Computed values

[r2SCAN] NbWS4 (P1), neutral W-on-Nb antisite, 36-atom cell: N(E) within ~0.4 eV of EF = 0.357 states/eV per atom
[MVS] BaV₂P₂ (I4/mmm, no. 139), substitutional carbon on the phosphorus site, site fraction 1/10: N(E) within ~0.4 eV of EF = 0.649 states/eV per atom